Q: What does r2SCAN give for Cl in an interstitial position in gold (Fm-3m)?
A: The relaxation volume (216-site supercell) is 36.5 Å³, the distance from the defect atom to the nearest Au atom is 2.40 Å and the Bader charge of the Cl defect atom is -0.37 e.

Task: estimate the r2SCAN result for F at the (10-11)[1-210] symmetric tilt grain boundary in hcp Ru (most stable site, one solute atom per 0.66 nm²).
Answer: shortest F-Ru distance from the solute 2.15 Å, Bader charge of the F solute -0.71 e and Voronoi volume of the F solute 14.0 Å³

Q: What does HSE06 give for Li at the Si position in β-silicon nitride?
A: The distance from the Li atom to its nearest neighbour, N (charge +3) is 2.10 Å, the displacement of the Li atom from the lattice site (charge +3) is 2.57 Å, the distance from the Li atom to its nearest neighbour, N (charge 0) is 1.84 Å, the displacement of the Li atom from the lattice site (charge 0) is 0.05 Å, the distance from the Li atom to its nearest neighbour, N (charge -1) is 1.85 Å and the displacement of the Li atom from the lattice site (charge -1) is 0.07 Å.

Task: estimate the r²SCAN+rVV10 result for wurtzite Al<sub>0.67</sub>Sc<sub>0.33</sub>N alloyed with Zn and Hf at 8.33% and 8.33% of the cation sites, respectively (stress-free, one quasi-random Al24Sc16Hf4Zn4N48 cell) (remark: this method missed its lab check; functionals disagree widely).
Answer: electromechanical coupling kt² 30.5 %

Task: estimate the optB88-vdW//r²SCAN+rVV10 result for the reaction Mo(cht)(CO)3 → C10H7MoO3* + H* (by C-H scission; Mo(cht)(CO)3 = tricarbonyl(cycloheptatriene)molybdenum) on bare W(110) (1.13 nm² cell) (remark: not checked against measurements).
Answer: reaction energy (from the separated reactants to the adsorbed products, with the surface annealed) -5.76 eV

Q: What does transition-state theory on HSE06-D3(BJ)//r²SCAN+rVV10 give for MoO2Cl2 adsorbed on a full inhibitor layer of bis(dimethylamino)dimethylsilane (bound by SiMe2(NMe2)2 + H* → SiC4H12N* + C2H7N; 3.1 per nm²) on a-Ta<sub>2</sub>O<sub>5</sub> slab with 4.7 surface OH per nm² (1.27 nm² cell, gas at 10 Pa) (remark: not checked against measurements; one patch of a glass that a learned potential made; the slab has a lower form; with estimated vibrations)?
A: The log10 of the equilibrium fractional coverage by the intact molecule, ignoring reactions (400 °C) is -7.2.

Task: estimate the PBEsol result for aluminum nitride (P6<sub>3</sub>mc) (wurtzite structure, in tension along [2-1-13], other stresses relaxed).
Answer: true tensile stress (at 1% tensile strain) 2.87 GPa, true tensile stress (at 2.5% tensile strain) 7.07 GPa, true tensile stress (at 5% tensile strain) 13.8 GPa, true tensile stress (at 7.5% tensile strain) 20.0 GPa, true tensile stress (at 10% tensile strain) 25.6 GPa and true tensile stress (at 12.5% tensile strain) 30.6 GPa

Task: estimate the RPBE result for substitutional As on the Si site at the CSL interface of B20-type CoSi(001) against O-terminated α-quartz SiO<sub>2</sub>(0001) (one solute atom per 1.54 nm², matched at 8:7 surface cells, rotated by 0°, SiO2 strained by 2.9% and 1.8%) (remark: the same calculation in r2SCAN missed its lab check; an idealized interface, with no sites tried inside the SiO2; the partner has distorted; the host has moments that may be an artifact; the interface was relaxed in a higher electronic state; the conductor would break within itself first; the fracture surfaces are metastable; the bare oxygen-rich face may have a lower form).
Answer: Rice-Wang change in the work of separation per solute atom (negative if embrittling) (solute on the CoSi fracture surface) -1.27 eV